DFT results

crystal  symmetry  case  method  remark  result
In2GaTe3  I4/mmm  -  MACE-MPA-0 (machine-learned potential)  -  lowest q = 0 optical phonon frequency ν_opt (minus sign if imaginary) 17.49 1/cm
Ba2PdAu6Si  R-3m  neutral Pd antisite on the Au site (Pd_Au), simulation box of 30 atoms  r²SCAN  -  mean outward relaxation of the nearest neighbours around the defect -0.064 Å; maximum change in position of a host atom 0.153 Å
MgY3Ir2  P4/mmm  -  OFR2  doubtful: it includes the strain energy of another functional's geometry  heat of formation -0.62 eV atom⁻¹
ordered W0.25Mo0.75P1.5Sb0.5  Cm  -  r²SCAN  -  density 7.592 g/cm^3; average nearest-neighbour interatomic distance 2.382 Å; lattice parameter a 11.73 Å; b-axis length 3.222 Å; c-axis length 10.44 Å; interaxial angle β in the conventional cell 91.96 °